Computed values

With r2SCAN, we obtain for a defect pair of a Si substitutional on Al and a Ga substitutional on Al (Si_Al–Ga_Al) in w-aluminum nitride (charge -1, Cs symmetry, atom: the defect's Si, with 4 N as neighbours) an on-site IFC along the stiffest principal axis (rest of the lattice fixed) of 40.7 eV/Å², an on-site IFC (intermediate axis, other atoms fixed) of 31.5 eV/Å² and an on-site IFC (softest axis, other atoms fixed) of 27.8 eV/Å². With r2SCAN, we obtain for a defect pair of a H interstitial and an O-site vacancy (H_i–V_O) in zirconium silicate [I41/amd, tetragonal] (charge -3, C1 symmetry, atom: the defect's H, with 1 Si, 2 Zr and 1 O as neighbours) an on-site IFC along the stiffest principal axis (rest of the lattice fixed) of 10.0 eV/Å², an on-site IFC (intermediate axis, other atoms fixed) of 5.51 eV/Å², an on-site IFC (softest axis, other atoms fixed) of 1.71 eV/Å² and a decrease in harmonic zero-point energy on replacing hydrogen with deuterium of 64 meV. With r2SCAN, we obtain for a native B interstitial (B_i) in boron nitride [F-43m, cubic] (charge +1, D2d symmetry, atom: the defect's B, with 2 N and 1 B as neighbours) an on-site IFC along the stiffest principal axis (rest of the lattice fixed) of 70.7 eV/Å², an on-site IFC (intermediate axis, other atoms fixed) of 48.0 eV/Å² and an on-site IFC (softest axis, other atoms fixed) of 15.8 eV/Å². Calculations on a defect pair of a N substitutional on O and a Ga substitutional on Zr (N_O–Ga_Zr) in monoclinic zirconia [P21/c, monoclinic] (charge +3, at a 3-fold site of O, C1 symmetry, atom: the defect's N, with 2 O, 1 Ga and 1 Zr as neighbours) with r2SCAN yield an on-site IFC along the stiffest principal axis (rest of the lattice fixed) of 50.4 eV/Å², an on-site IFC (intermediate axis, other atoms fixed) of 32.9 eV/Å² and an on-site IFC (softest axis, other atoms fixed) of 9.16 eV/Å². With r2SCAN, we obtain for a defect pair of a N substitutional on As and a Be substitutional on Ga (N_As–Be_Ga) in zinc-blende gallium arsenide (charge -1, C3v symmetry, atom: the defect's Be, with 1 N and 3 As as neighbours) an on-site IFC along the stiffest principal axis (rest of the lattice fixed) of 6.29 eV/Å², an on-site IFC (intermediate axis, other atoms fixed) of 4.66 eV/Å² and an on-site IFC (softest axis, other atoms fixed) of 4.66 eV/Å². Calculations on a Mg substitutional on Si (Mg_Si) in 4H-silicon carbide [P63mc, hexagonal] (4H polytype, charge -1, nearly C3v symmetry, atom: the defect's Mg, with 4 C as neighbours) with r2SCAN yield an on-site IFC along the stiffest principal axis (rest of the lattice fixed) of 13.8 eV/Å², an on-site IFC (intermediate axis, other atoms fixed) of 12.8 eV/Å² and an on-site IFC (softest axis, other atoms fixed) of 9.59 eV/Å². With r2SCAN, we obtain for a defect pair of an Al substitutional on Sc and an Al substitutional on Sc (Al_Sc–Al_Sc) in C-type scandium oxide (charge +1, C1 symmetry, atom: the defect's Al with the shorter distance to its nearest O, with 5 O as neighbours) an on-site IFC along the stiffest principal axis (rest of the lattice fixed) of 18.3 eV/Å², an on-site IFC (intermediate axis, other atoms fixed) of 15.1 eV/Å² and an on-site IFC (softest axis, other atoms fixed) of 13.3 eV/Å². Calculations on a defect pair of a P substitutional on Ge and a N substitutional on O (P_Ge–N_O) in alpha-quartz germanium dioxide [P3121, trigonal] (charge 0, C1 symmetry, atom: the defect's P, with 1 N and 3 O as neighbours) with r2SCAN yield an on-site IFC along the stiffest principal axis (rest of the lattice fixed) of 69.5 eV/Å², an on-site IFC (intermediate axis, other atoms fixed) of 51.3 eV/Å² and an on-site IFC (softest axis, other atoms fixed) of 45.3 eV/Å². Calculations on a defect pair of a N substitutional on O and a N substitutional on O (N_O–N_O) in rhombohedral perovskite lanthanum aluminate (charge +2, C1 symmetry, atom: the other of the defect's two N, with 1 N, 1 Al and 2 La as neighbours) with r2SCAN yield an on-site IFC along the stiffest principal axis (rest of the lattice fixed) of 50.5 eV/Å², an on-site IFC (intermediate axis, other atoms fixed) of 15.9 eV/Å² and an on-site IFC (softest axis, other atoms fixed) of 12.4 eV/Å². Calculations on a vacancy of Ca next to interstitial F in CaF2 [Fm-3m] (charge -1, C3v symmetry, atom: the defect's F, with 1 F as neighbours) with r2SCAN (remark: the structure may be metastable in r2SCAN) yield an on-site IFC along the stiffest principal axis (rest of the lattice fixed) of 31.7 eV/Å², an on-site IFC (intermediate axis, other atoms fixed) of 2.18 eV/Å² and an on-site IFC (softest axis, other atoms fixed) of 1.86 eV/Å². Calculations on a defect pair of a Si substitutional on Al and a Ga substitutional on Al (Si_Al–Ga_Al) in alpha-alumina (charge -1, C3 symmetry, atom: the defect's Si, with 6 O as neighbours) with r2SCAN yield an on-site IFC along the stiffest principal axis (rest of the lattice fixed) of 28.4 eV/Å², an on-site IFC (intermediate axis, other atoms fixed) of 28.3 eV/Å² and an on-site IFC (softest axis, other atoms fixed) of 23.1 eV/Å². Calculations on a defect pair of a N substitutional on O and a N substitutional on O (N_O–N_O) in anatase titanium dioxide (charge +4, C2 symmetry, atom: one of the defect's two N, with 1 N and 2 Ti as neighbours) with r2SCAN yield an on-site IFC along the stiffest principal axis (rest of the lattice fixed) of 141.8 eV/Å², an on-site IFC (intermediate axis, other atoms fixed) of 6.59 eV/Å² and an on-site IFC (softest axis, other atoms fixed) of 3.52 eV/Å².